Simulation summary

Within MS2, a two-dimensional structure of ordered AuBr<sub>0.5</sub>I<sub>0.5</sub> (remark: doubtful) is found to have an E<sub>vac</sub> − E<sub>VBM</sub> of 4.89 eV.

Within LDA, the (11-20) surface plane of AuSbSn<sub>2</sub> (R-3m) (slab thickness = 4.2 Å) (remark: doubtful: it includes the strain energy of another functional's geometry) is found to have a γ<sub>surf</sub> of 0.68 J/m².

Within BEEF-vdW, a neutral P vacancy in BaP<sub>3</sub>Zn<sub>3</sub> (Pm-3n) (simulation box of 28 atoms) is found to have a density of electronic states g(E) within roughly 0.4 eV on either side of the Fermi level of 0.218 states/eV per atom.

Substitutional In on the Al site in Al<sub>2</sub>Ca<sub>3</sub>Si<sub>2</sub> (C2/m) (1 in every 10 substituted) was studied in r2SCAN+D3(BJ)-ATM (remark: doubtful: it includes the strain energy of another functional's geometry), where its ΔE<sub>sub</sub> equals 0.03 eV.

Within r2SCAN, a neutral Pt vacancy in PdPtRhSn (Pmmm) (32-atom simulation cell, with respect to the elemental phases) is found to have a formation enthalpy of 1.29 eV.

B<sub>8</sub>VW<sub>3</sub> (P6/mmm) was studied in RPA@r2SCAN, where its ΔE<sub>f</sub> equals -0.22 eV per atom.

Within PBEsol, a neutral Se vacancy in a sheet of ClScSe (simulation box of 36 atoms) is found to have a work function Φ of 4.66 eV.

Within PBEsol, Cu<sub>2</sub>PtRh (P4/mmm) is found to have a density of electronic states g(E) within roughly 0.4 eV on either side of the Fermi level of 1.356 states/eV per atom.

The (11-20) surface plane of PtTeY<sub>2</sub> (R3m) (slab thickness = 8.3 Å) was studied in MVS, where its work function Φ equals 3.27 eV.

Within PET-OMat-S (machine-learned potential), substitutional Mn on the P site (site 2 of 2) in alpha-CdP<sub>2</sub> (1 in every 16 substituted) is found to have a ΔE<sub>sub</sub> of 2.06 eV.

A (110)-oriented film of MgPdRhSc (approximately 11 Å thick, with Cd on the outermost Mg sites) was studied in r2SCAN, where its work function Φ equals 4.08 eV.

Within PBEsol, a (110)-oriented film of InY<sub>2</sub>Zn (approximately 8 Å thick, with Cd on the outermost In sites) is found to have a work function Φ of 3.71 eV.

Within GAM, substitutional Be on the Ga site in SC16 AsGa (1 in every 32 substituted) (remark: doubtful: it includes the strain energy of another functional's geometry) is found to have a ΔE<sub>sub</sub> of 1.68 eV.

Bi<sub>2</sub>Mg<sub>6</sub>N (Fm-3m) was studied in PBEsol, where its minimum optical phonon frequency ω<sub>min</sub> at the Γ point (imaginary modes negative) equals 69.98 cm^-1.

The (110) surface plane of PuSb<sub>2</sub> (Cmce) (slab thickness = 8.6 Å) was studied in r2SCAN, where its work function Φ equals 3.66 eV.

Within optB88-vdW, substitutional Ru on the Al site (site 1 of 3) in h-Al<sub>2</sub>Ti (6.25% Ru substitution) is found to have a density of electronic states g(E) within roughly 0.4 eV on either side of the Fermi level of 0.583 states/eV per atom.